Calculated properties

- oxygen vacancy (V_O) in amorphous gallium zinc oxide with Ga:Zn = 1:5, 150-atom supercell, sample 5: HSE06 + transition-state theory with r²SCAN prefactors (remark: a learned potential made the glass; not checked against measurements) common logarithm of the pre-exponential diffusion constant D₀ in cm² s⁻¹, charge state +2, 100 to 400 °C -1.2
- gaseous GeH3Ph, name: phenylgermane: binary-encounter-Bethe (BEB) theory on G0W0 levels//ωB97X-D3(BJ) (remark: not checked against measurements) total electron-impact ionization cross section at 70 eV 18.7 Å², total electron-impact ionization cross section at 100 eV 17.9 Å², total electron-impact ionization cross section at 200 eV 13.8 Å², total electron-impact ionization cross section at 500 eV 7.92 Å², total electron-impact ionization cross section at 1000 eV 4.76 Å²
- monoclinic diarsenic triselenide, I substituting for Se, 2-fold As-coordinated 4e site, d$_{avg}$ = 2.43 Å, each μ fixed at its elemental-phase value: rev-vdW-DF2 with HSE06 band edges (remark: not checked against measurements) formation energy for E$_{F}$ in the middle of the band gap 0.63 eV, thermodynamically stable charge state at E$_{F}$ = E$_{VBM}$ + E$_{g}$/2 1 e
- amorphous In-Zn oxide (In:Zn = 1:2), In atom (bonded to 6 O at 2.12 to 2.37 Å), defect-free, quenched sample 3: LAK on r²SCAN geometries (remark: such values missed their lab check, which had only other elements; a learned potential made the glass) quadrupole coupling constant C_Q of ¹¹⁵In 184 MHz